Relaxed structures from a DFT study of HCOO adsorbed on Ru(10-15) precovered with 1.2 dmpd per nm²

They can include metastable forms and reference structures, such as a clean host or a free molecule. Learned potentials proposed many of the starting structures, and made any amorphous part.

A slab (C15H23O2Ru100), relaxed in rev-vdW-DF2 with the first 50 atoms held:
140
Lattice="14.2115 0 0 -6.4626 11.9131 0 0 0 25" pbc="T T F"
Ru 7.378 0.919 6
Ru 6.086 3.301 6
Ru 4.793 5.684 6
Ru 3.501 8.067 6
Ru 2.208 10.449 6
Ru 0.273 0.148 6.134
Ru -1.02 2.53 6.134
Ru -2.312 4.913 6.134
Ru -3.605 7.296 6.134
Ru -4.897 9.678 6.134
Ru 4.793 1.058 6.803
Ru 3.501 3.441 6.803
Ru 2.208 5.824 6.803
Ru 0.916 8.206 6.803
Ru -0.377 10.589 6.803
Ru 11.899 0.287 6.937
Ru 10.607 2.67 6.937
Ru 9.314 5.053 6.937
Ru 8.022 7.435 6.937
Ru 6.729 9.818 6.937
Ru 2.208 1.198 7.607
Ru 0.916 3.581 7.607
Ru -0.377 5.963 7.607
Ru -1.669 8.346 7.607
Ru -2.962 10.729 7.607
Ru 9.314 0.427 7.741
Ru 8.022 2.81 7.741
Ru 6.729 5.192 7.741
Ru 5.437 7.575 7.741
Ru 4.144 9.957 7.741
Ru -0.377 1.338 8.411
Ru -1.669 3.72 8.411
Ru -2.962 6.103 8.411
Ru -4.254 8.485 8.411
Ru -5.547 10.868 8.411
Ru 6.729 0.567 8.544
Ru 5.437 2.949 8.544
Ru 4.144 5.332 8.544
Ru 2.852 7.714 8.544
Ru 1.559 10.097 8.544
Ru 11.25 1.477 9.214
Ru 9.957 3.86 9.214
Ru 8.665 6.242 9.214
Ru 7.372 8.625 9.214
Ru 6.08 11.008 9.214
Ru 4.144 0.706 9.348
Ru 2.852 3.089 9.348
Ru 1.559 5.471 9.348
Ru 0.267 7.854 9.348
Ru -1.026 10.237 9.348
Ru 8.67 1.622 10.013
Ru 7.379 4.002 10.014
Ru 6.087 6.382 10.019
Ru 4.799 8.771 10.022
Ru 3.499 11.154 10.02
Ru 1.566 0.85 10.124
Ru 0.272 3.224 10.115
Ru -1.018 5.614 10.111
Ru -2.318 7.998 10.115
Ru -3.603 10.378 10.124
Ru 6.078 1.757 10.796
Ru 4.787 4.14 10.793
Ru 3.494 6.528 10.771
Ru 2.206 8.903 10.771
Ru 0.909 11.288 10.794
Ru 13.181 0.992 10.945
Ru 11.894 3.367 10.948
Ru 10.601 5.75 10.947
Ru 9.31 8.126 10.946
Ru 8.019 10.518 10.949
Ru 2.179 4.256 11.619
Ru 0.902 6.658 11.627
Ru -0.415 9.038 11.619
Ru 10.592 1.121 11.721
Ru 3.474 1.89 11.657
Ru 9.31 3.508 11.708
Ru 8.007 5.884 11.72
Ru 6.71 8.267 11.728
Ru 5.419 10.648 11.728
Ru -1.692 11.414 11.657
Ru 0.872 2.022 12.345
Ru -0.387 4.414 12.32
Ru -1.684 6.803 12.32
Ru -3.001 9.163 12.345
Ru -4.29 11.552 12.343
Ru 7.963 1.232 12.477
Ru 6.665 3.623 12.477
Ru 5.405 6.011 12.461
Ru 4.127 8.406 12.453
Ru 2.814 10.785 12.461
Ru 12.582 2.227 13.142
Ru 11.351 4.617 13.134
Ru 10.018 6.952 13.14
Ru 8.697 9.357 13.126
Ru 7.414 11.72 13.125
Ru 5.486 1.433 13.231
Ru 4.19 3.796 13.259
Ru 2.883 6.173 13.29
Ru 1.58 8.578 13.291
Ru 0.299 10.97 13.258
H 10.62 1.611 14.895
H 8.429 5.643 14.891
H 9.721 3.733 14.997
C 11.645 1.969 15.053
C 10.682 4.256 15.111
C 9.286 6.308 15.051
C 3.121 5.056 15.161
C 0.784 9.375 15.169
O 8.267 9.368 15.172
O 7.188 11.358 15.171
C 11.831 3.381 15.272
C 10.573 5.697 15.271
C 2.187 7.342 15.309
H 5.109 7.8 15.281
H 4.17 9.531 15.273
H 2.134 4.631 15.376
C 3.356 6.477 15.37
H 1.23 6.824 15.446
H -0.111 8.781 15.385
C 2.103 8.793 15.369
H 3.95 4.386 15.476
H 0.679 10.435 15.484
H 12.288 1.277 15.607
H -0.64 4.69 15.581
H 5.458 6.103 15.61
H -1.595 6.45 15.577
H 9.055 7.224 15.605
H 2.946 10.756 15.606
C 7.639 10.315 15.731
C 4.737 6.912 15.806
C 3.226 9.709 15.802
H -0.372 2.976 15.937
H -2.889 7.603 15.938
C -1.108 3.79 15.995
C -2.605 6.543 15.993
H 7.467 10.221 16.82
H 4.746 7.123 16.891
H 3.411 9.601 16.886
H -1.332 3.979 17.06
H -2.564 6.25 17.058

A slab (C15H23O2Ru100), relaxed in rev-vdW-DF2 with the first 50 atoms held:
140
Lattice="14.2115 0 0 -6.4626 11.9131 0 0 0 25" pbc="T T F"
Ru 7.378 0.919 6
Ru 6.086 3.301 6
Ru 4.793 5.684 6
Ru 3.501 8.067 6
Ru 2.208 10.449 6
Ru 0.273 0.148 6.134
Ru -1.02 2.53 6.134
Ru -2.312 4.913 6.134
Ru -3.605 7.296 6.134
Ru -4.897 9.678 6.134
Ru 4.793 1.058 6.803
Ru 3.501 3.441 6.803
Ru 2.208 5.824 6.803
Ru 0.916 8.206 6.803
Ru -0.377 10.589 6.803
Ru 11.899 0.287 6.937
Ru 10.607 2.67 6.937
Ru 9.314 5.053 6.937
Ru 8.022 7.435 6.937
Ru 6.729 9.818 6.937
Ru 2.208 1.198 7.607
Ru 0.916 3.581 7.607
Ru -0.377 5.963 7.607
Ru -1.669 8.346 7.607
Ru -2.962 10.729 7.607
Ru 9.314 0.427 7.741
Ru 8.022 2.81 7.741
Ru 6.729 5.192 7.741
Ru 5.437 7.575 7.741
Ru 4.144 9.957 7.741
Ru -0.377 1.338 8.411
Ru -1.669 3.72 8.411
Ru -2.962 6.103 8.411
Ru -4.254 8.485 8.411
Ru -5.547 10.868 8.411
Ru 6.729 0.567 8.544
Ru 5.437 2.949 8.544
Ru 4.144 5.332 8.544
Ru 2.852 7.714 8.544
Ru 1.559 10.097 8.544
Ru 11.25 1.477 9.214
Ru 9.957 3.86 9.214
Ru 8.665 6.242 9.214
Ru 7.372 8.625 9.214
Ru 6.08 11.008 9.214
Ru 4.144 0.706 9.348
Ru 2.852 3.089 9.348
Ru 1.559 5.471 9.348
Ru 0.267 7.854 9.348
Ru -1.026 10.237 9.348
Ru 8.67 1.622 10.014
Ru 7.379 4.002 10.014
Ru 6.087 6.382 10.019
Ru 4.799 8.771 10.022
Ru 3.499 11.155 10.02
Ru 1.566 0.85 10.124
Ru 0.272 3.224 10.115
Ru -1.017 5.614 10.111
Ru -2.318 7.998 10.115
Ru -3.603 10.378 10.124
Ru 6.078 1.757 10.796
Ru 4.787 4.141 10.793
Ru 3.495 6.528 10.771
Ru 2.206 8.903 10.771
Ru 0.909 11.288 10.794
Ru 13.181 0.992 10.945
Ru 11.894 3.367 10.947
Ru 10.601 5.75 10.947
Ru 9.31 8.126 10.946
Ru 8.019 10.518 10.949
Ru 2.179 4.256 11.619
Ru 0.903 6.658 11.627
Ru -0.415 9.038 11.618
Ru 10.592 1.121 11.721
Ru 3.474 1.89 11.658
Ru 9.31 3.509 11.709
Ru 8.008 5.884 11.721
Ru 6.711 8.267 11.728
Ru 5.419 10.648 11.728
Ru -1.692 11.414 11.657
Ru 0.872 2.022 12.345
Ru -0.387 4.414 12.319
Ru -1.684 6.804 12.318
Ru -3.001 9.163 12.345
Ru -4.29 11.552 12.343
Ru 7.963 1.232 12.477
Ru 6.665 3.623 12.478
Ru 5.406 6.011 12.461
Ru 4.127 8.406 12.454
Ru 2.814 10.785 12.461
Ru 12.584 2.226 13.142
Ru 11.352 4.617 13.133
Ru 10.021 6.953 13.141
Ru 8.697 9.357 13.126
Ru 7.414 11.72 13.125
Ru 5.486 1.433 13.231
Ru 4.19 3.796 13.259
Ru 2.883 6.174 13.291
Ru 1.579 8.578 13.291
Ru 0.299 10.97 13.258
H 10.633 1.619 14.912
H 8.455 5.658 14.921
H 9.742 3.744 15.02
C 11.661 1.975 15.061
C 10.706 4.264 15.12
C 9.318 6.321 15.066
C 3.127 5.06 15.163
C 0.779 9.373 15.169
O 8.266 9.366 15.171
O 7.187 11.356 15.171
C 11.855 3.386 15.273
C 10.604 5.706 15.273
C 2.187 7.343 15.309
H 5.105 7.813 15.28
H 4.163 9.543 15.275
H 2.143 4.631 15.381
C 3.359 6.482 15.369
H 1.231 6.823 15.447
H -0.115 8.777 15.382
C 2.099 8.795 15.371
H 3.96 4.394 15.477
H -1.556 6.45 15.546
H 0.67 10.432 15.485
H 12.306 1.282 15.611
H -0.607 4.688 15.555
H 5.463 6.117 15.603
H 9.096 7.241 15.617
H 2.933 10.759 15.619
C 7.638 10.313 15.731
C 4.738 6.922 15.804
C 3.219 9.713 15.807
H -0.345 2.976 15.923
H -2.839 7.613 15.915
C -1.077 3.794 15.981
C -2.56 6.552 15.975
H 7.464 10.219 16.82
H 4.749 7.129 16.889
H 3.406 9.599 16.89
H -1.289 3.994 17.047
H -2.507 6.268 17.042

A slab (C15H23O2Ru100), relaxed in rev-vdW-DF2 with the first 50 atoms held:
140
Lattice="14.2115 0 0 -6.4626 11.9131 0 0 0 25" pbc="T T F"
Ru 7.378 0.919 6
Ru 6.086 3.301 6
Ru 4.793 5.684 6
Ru 3.501 8.067 6
Ru 2.208 10.449 6
Ru 0.273 0.148 6.134
Ru -1.02 2.53 6.134
Ru -2.312 4.913 6.134
Ru -3.605 7.296 6.134
Ru -4.897 9.678 6.134
Ru 4.793 1.058 6.803
Ru 3.501 3.441 6.803
Ru 2.208 5.824 6.803
Ru 0.916 8.206 6.803
Ru -0.377 10.589 6.803
Ru 11.899 0.287 6.937
Ru 10.607 2.67 6.937
Ru 9.314 5.053 6.937
Ru 8.022 7.435 6.937
Ru 6.729 9.818 6.937
Ru 2.208 1.198 7.607
Ru 0.916 3.581 7.607
Ru -0.377 5.963 7.607
Ru -1.669 8.346 7.607
Ru -2.962 10.729 7.607
Ru 9.314 0.427 7.741
Ru 8.022 2.81 7.741
Ru 6.729 5.192 7.741
Ru 5.437 7.575 7.741
Ru 4.144 9.957 7.741
Ru -0.377 1.338 8.411
Ru -1.669 3.72 8.411
Ru -2.962 6.103 8.411
Ru -4.254 8.485 8.411
Ru -5.547 10.868 8.411
Ru 6.729 0.567 8.544
Ru 5.437 2.949 8.544
Ru 4.144 5.332 8.544
Ru 2.852 7.714 8.544
Ru 1.559 10.097 8.544
Ru 11.25 1.477 9.214
Ru 9.957 3.86 9.214
Ru 8.665 6.242 9.214
Ru 7.372 8.625 9.214
Ru 6.08 11.008 9.214
Ru 4.144 0.706 9.348
Ru 2.852 3.089 9.348
Ru 1.559 5.471 9.348
Ru 0.267 7.854 9.348
Ru -1.026 10.237 9.348
Ru 8.671 1.621 10.014
Ru 7.378 3.998 10.02
Ru 6.09 6.388 10.02
Ru 4.792 8.773 10.023
Ru 3.502 11.153 10.016
Ru 1.56 0.849 10.12
Ru 0.275 3.225 10.116
Ru -1.02 5.612 10.11
Ru -2.314 8.003 10.117
Ru -3.602 10.376 10.123
Ru 6.076 1.757 10.796
Ru 4.787 4.147 10.77
Ru 3.499 6.52 10.771
Ru 2.201 8.907 10.795
Ru 0.911 11.29 10.792
Ru 13.183 0.992 10.948
Ru 11.894 3.364 10.948
Ru 10.6 5.748 10.945
Ru 9.311 8.129 10.946
Ru 8.014 10.519 10.95
Ru 3.464 1.876 11.621
Ru 2.192 4.267 11.63
Ru 0.885 6.655 11.611
Ru 10.597 1.123 11.718
Ru 9.305 3.506 11.712
Ru 8.003 5.884 11.72
Ru 6.71 8.265 11.728
Ru -0.398 9.038 11.654
Ru 5.422 10.651 11.73
Ru -1.696 11.42 11.658
Ru 0.877 2.026 12.341
Ru -0.387 4.415 12.318
Ru -1.689 6.804 12.321
Ru -2.999 9.163 12.347
Ru -4.291 11.548 12.339
Ru 7.957 1.243 12.478
Ru 6.69 3.624 12.467
Ru 5.419 6.026 12.454
Ru 4.105 8.403 12.464
Ru 2.797 10.763 12.476
Ru 12.588 2.228 13.144
Ru 11.354 4.617 13.132
Ru 10.021 6.954 13.139
Ru 8.696 9.357 13.126
Ru 7.424 11.726 13.128
Ru 0.316 10.965 13.229
Ru 5.479 1.416 13.259
Ru 4.174 3.792 13.293
Ru 2.866 6.193 13.289
Ru 1.587 8.591 13.259
H 10.644 1.62 14.919
H 8.481 5.656 14.923
H 9.756 3.75 15.024
C 11.671 1.976 15.065
C 10.721 4.269 15.124
C 9.336 6.324 15.07
C 4.332 2.665 15.161
C 2.053 7.017 15.152
O 8.246 9.353 15.166
O 7.206 11.364 15.173
H 3.333 2.245 15.327
C 11.868 3.388 15.276
C 3.421 4.964 15.307
C 10.622 5.71 15.279
H 5.432 7.144 15.271
C 4.573 4.079 15.393
H 2.451 4.461 15.413
H 6.311 5.411 15.422
H 1.151 6.435 15.372
C 3.361 6.416 15.372
H 5.143 1.982 15.493
H -1.54 6.466 15.547
H 1.96 8.079 15.468
H 12.318 1.283 15.613
H -0.596 4.692 15.555
H 9.11 7.242 15.623
H 4.216 8.368 15.633
H 6.668 3.697 15.669
C 7.63 10.307 15.728
C 4.493 7.318 15.812
H -0.329 2.979 15.917
C 5.938 4.493 15.887
H -2.826 7.617 15.926
C -1.062 3.795 15.98
C -2.542 6.557 15.979
H 7.444 10.207 16.814
H 4.688 7.192 16.892
H -1.271 3.991 17.047
H 5.918 4.647 16.982
H -2.484 6.266 17.044

A slab (C15H23O2Ru100), relaxed in rev-vdW-DF2 with the first 50 atoms held:
140
Lattice="14.2115 0 0 -6.4626 11.9131 0 0 0 25" pbc="T T F"
Ru 7.378 0.919 6
Ru 6.086 3.301 6
Ru 4.793 5.684 6
Ru 3.501 8.067 6
Ru 2.208 10.449 6
Ru 0.273 0.148 6.134
Ru -1.02 2.53 6.134
Ru -2.312 4.913 6.134
Ru -3.605 7.296 6.134
Ru -4.897 9.678 6.134
Ru 4.793 1.058 6.803
Ru 3.501 3.441 6.803
Ru 2.208 5.824 6.803
Ru 0.916 8.206 6.803
Ru -0.377 10.589 6.803
Ru 11.899 0.287 6.937
Ru 10.607 2.67 6.937
Ru 9.314 5.053 6.937
Ru 8.022 7.435 6.937
Ru 6.729 9.818 6.937
Ru 2.208 1.198 7.607
Ru 0.916 3.581 7.607
Ru -0.377 5.963 7.607
Ru -1.669 8.346 7.607
Ru -2.962 10.729 7.607
Ru 9.314 0.427 7.741
Ru 8.022 2.81 7.741
Ru 6.729 5.192 7.741
Ru 5.437 7.575 7.741
Ru 4.144 9.957 7.741
Ru -0.377 1.338 8.411
Ru -1.669 3.72 8.411
Ru -2.962 6.103 8.411
Ru -4.254 8.485 8.411
Ru -5.547 10.868 8.411
Ru 6.729 0.567 8.544
Ru 5.437 2.949 8.544
Ru 4.144 5.332 8.544
Ru 2.852 7.714 8.544
Ru 1.559 10.097 8.544
Ru 11.25 1.477 9.214
Ru 9.957 3.86 9.214
Ru 8.665 6.242 9.214
Ru 7.372 8.625 9.214
Ru 6.08 11.008 9.214
Ru 4.144 0.706 9.348
Ru 2.852 3.089 9.348
Ru 1.559 5.471 9.348
Ru 0.267 7.854 9.348
Ru -1.026 10.237 9.348
Ru 8.671 1.621 10.014
Ru 7.378 3.998 10.02
Ru 6.09 6.388 10.02
Ru 4.792 8.772 10.023
Ru 3.502 11.153 10.015
Ru 1.56 0.849 10.12
Ru 0.275 3.225 10.116
Ru -1.02 5.612 10.11
Ru -2.314 8.003 10.117
Ru -3.602 10.376 10.123
Ru 6.076 1.757 10.797
Ru 4.787 4.147 10.77
Ru 3.499 6.52 10.771
Ru 2.201 8.907 10.795
Ru 0.911 11.289 10.792
Ru 13.183 0.991 10.947
Ru 11.895 3.364 10.948
Ru 10.6 5.748 10.945
Ru 9.311 8.129 10.947
Ru 8.014 10.519 10.95
Ru 3.464 1.876 11.621
Ru 2.192 4.267 11.63
Ru 0.885 6.655 11.611
Ru 10.596 1.122 11.718
Ru 9.305 3.506 11.712
Ru 8.004 5.884 11.721
Ru 6.71 8.265 11.728
Ru -0.398 9.038 11.654
Ru 5.422 10.65 11.73
Ru -1.696 11.42 11.658
Ru 0.877 2.026 12.342
Ru -0.388 4.415 12.319
Ru -1.69 6.804 12.321
Ru -2.999 9.163 12.347
Ru -4.291 11.548 12.339
Ru 7.957 1.243 12.477
Ru 6.691 3.624 12.466
Ru 5.42 6.026 12.455
Ru 4.105 8.402 12.464
Ru 2.797 10.762 12.476
Ru 12.583 2.225 13.143
Ru 11.354 4.616 13.132
Ru 10.024 6.955 13.14
Ru 8.696 9.357 13.126
Ru 7.424 11.726 13.128
Ru 0.316 10.964 13.229
Ru 5.479 1.415 13.259
Ru 4.173 3.791 13.293
Ru 2.866 6.193 13.289
Ru 1.587 8.59 13.258
H 10.602 1.613 14.882
C 11.633 1.95 15.047
H 9.747 3.754 15.019
H 8.498 5.682 14.951
C 10.72 4.256 15.123
C 9.368 6.336 15.083
C 4.337 2.661 15.159
C 2.048 7.008 15.152
O 8.249 9.355 15.168
O 7.206 11.365 15.173
H 3.339 2.24 15.327
C 11.851 3.355 15.274
C 3.421 4.958 15.307
C 10.645 5.697 15.28
H 5.429 7.141 15.285
C 4.576 4.076 15.391
H 2.453 4.452 15.412
H 6.313 5.41 15.416
H 1.147 6.422 15.367
C 3.358 6.41 15.373
H 5.149 1.98 15.491
H -1.499 6.407 15.532
H 1.951 8.069 15.471
H 12.262 1.239 15.593
H -0.586 4.617 15.58
H 9.166 7.258 15.638
H 4.208 8.363 15.642
H 6.671 3.696 15.665
C 7.632 10.309 15.729
C 4.486 7.313 15.82
H -0.365 2.899 15.943
C 5.941 4.492 15.884
H -2.756 7.591 15.909
C -1.079 3.732 15.997
C -2.497 6.525 15.97
H 7.447 10.211 16.815
H 4.674 7.185 16.901
H 5.922 4.648 16.978
H -2.439 6.242 17.036
H -1.299 3.932 17.061
